DFT results

Rb1 Sn1 (I41/acd, No. 142), Sn-119 Mossbauer data
functional: r²SCAN
Sn Mössbauer isomer shift with respect to CaSnO3 or SnO2: 2.29 mm/s
tin quadrupole splitting Δ: 0.43 mm/s
V_zz(Sn): -4.77 ×10²¹ V/m²
EFG asymmetry (Sn): 0.73

Ca1 Co2 O8 P2 (C2/c, No. 15)
functional: r2SCAN+U
valence-band effective DOS at room temperature: 1.2e+20 per cm³
energy offset ΔE to the next same-spin valence band: 0.00 eV
splitting between the highest spin-up and highest spin-down valence states: 0.17 eV

wurtzite MgO (P63mc)
functional: r²SCAN
number of 2p electrons per oxygen atom in filled states: 5.5
band center ε_2p − E_VBM of occupied O states: -1.32 eV

Cs2RhBr2F4 (I4/mmm)
functional: r2SCAN+rVV10
Rh local moment: 0.61 μ_B
F local moment: 0.06 μ_B

Al1 In3 Pt2 Sc2 (Cm, No. 8)
functional: r²SCAN
volume per atom: 19.7 Å³/atom

Ga1 Ti2 Zn1 (P4/mmm, No. 123)
functional: r²SCAN
ΔE_f: -0.39 eV/atom

Be1 F4 In1 Tl1 (P21/m, No. 11)
functional: r²SCAN
volume per atom: 16.7 Å³/atom

LiScSe2 (R-3m)
functional: r2SCAN shifted to the HSE06 gap
real part of the refractive index at 589 nm with the electric field perpendicular to c: 2.90
refractive index at 589 nm for light polarized along c: 2.63

Ta2Mn3Fe (P63/mmc)
functional: r²SCAN
smallest manganese–manganese separation d_min: 2.40 angstrom
first-neighbor distance r(Mn–Fe): 2.44 angstrom
first-neighbor distance r(Ta–Mn): 2.84 angstrom

K5Ti2F12 (P1)
functional: r2SCAN+U shifted to the HSE06 gap
refractive index at 589 nm in a direction 33° from the b axis: 1.43
index of refraction at 589 nm for light polarized 49° from the c-axis: 1.43
n(589 nm) at 42° from the a axis: 1.44

Ba1 F5 Ga1 (P212121, No. 19)
functional: GW (G0W0@r2SCAN)
calculated VBM–CBM gap: 10.77 eV

RbTaOBr4 (C2)
functional: r2SCAN+rVV10
electron effective mass along a direction 5° from [001]: 0.83 mₑ
electron effective mass along the b axis: 4.1 mₑ
electron eff. mass (5° off the (100) normal): 22 mₑ

Bi1 Pd3 Se1 (Imma, No. 74)
functional: r²SCAN
number of 4p electrons per selenium atom in filled states: 4.4
occupied Se 4p band center relative to the Fermi level: -4.63 eV

Ca1 Ru2 Ta1 (P4/mmm, No. 123)
functional: r²SCAN
Im ε_inter at ħω = 0.5 eV: 38
Im ε_inter at ħω = 0.75 eV: 23
Im ε_inter at ħω = 1 eV: 20
Im ε_inter at ħω = 1.25 eV: 22
Im ε_inter at ħω = 1.5 eV: 18
Im ε_inter at ħω = 2 eV: 14

Cl4 Cs2 O2 Pu1 (C2/m, No. 12)
functional: r2SCAN+U
magnitude of m_s(Pu) with SOC: 1.52 μ_B
total m_s (with SOC): 1.88 μB per formula unit

hexagonal perovskite Ba3YbRu2O9, Ru-99 Mossbauer data
functional: r²SCAN
Ru Mössbauer isomer shift with respect to ruthenium metal: -0.07 mm/s
EFG asymmetry (Ru): 0.00

C14H16Cl2PtS2 (P-1, No. 2)
functional: r2SCAN+rVV10
ΔE_f: -0.11 eV/atom

Ba2 Ca1 Ga1 Te5 (Cmc21, No. 36)
functional: r2SCAN+rVV10
V_zz(Ca): -0.88 ×10²¹ V/m²
EFG asymmetry (Ca): 0.16
magnitude of e²qQ/h at the Ca site: 0.864 MHz
highest Ca NQR frequency: 0.185 MHz
V_zz(Ga): -2.17 ×10²¹ V/m²
EFG asymmetry (Ga): 0.41

Cl3 O1 V1 (Pnma, No. 62)
functional: r2SCAN+rVV10
electron DOS effective mass: 18 mₑ
N_C (300 K): 1.9e+21 per cm³
energy difference between the first and second conduction bands: 0.00 eV
hole eff. mass: 3.2 mₑ
density-of-states mass m_d* for holes: 4.8 mₑ
valence-band effective DOS at room temperature: 2.6e+20 per cm³

ScFeC2 (P4/nmm)
functional: r²SCAN
V_zz(Sc): -0.59 ×10²¹ V/m²
EFG asymmetry (Sc): 0.00
magnitude of e²qQ/h at the Sc site: 3.13 MHz
highest Sc NQR frequency: 0.671 MHz
V_zz(Fe): 0.87 ×10²¹ V/m²
EFG asymmetry (Fe): 0.00

GaSbCl6 (P21/c)
functional: r2SCAN+rVV10
electron DOS effective mass: 6.2 mₑ
N_C (300 K): 3.9e+20 per cm³
energy difference between the first and second conduction bands: 0.00 eV
hole eff. mass: 4.3 mₑ
density-of-states mass m_d* for holes: 4.9 mₑ
valence-band effective DOS at room temperature: 2.7e+20 per cm³

C18H14Br4 (P-1)
functional: r2SCAN+rVV10
calculated smallest valence-to-conduction band separation at the same k-point: 3.90 eV

In1 Zn1 Zr1 (C2/m, No. 12)
functional: r²SCAN
number of 4d electrons per zirconium atom in filled states: 3.3
occupied Zr 4d band center relative to the Fermi level: -1.46 eV
number of 3d electrons per zinc atom in filled states: 9.9
occupied Zn 3d band center relative to the Fermi level: -7.42 eV
number of 5s electrons per indium atom in filled states: 1.2
occupied In 5s band center relative to the Fermi level: -6.00 eV

Ag1 Cu1 K4 Sb2 (C2/m, No. 12)
functional: r2SCAN+rVV10
bulk elastic modulus: 21 GPa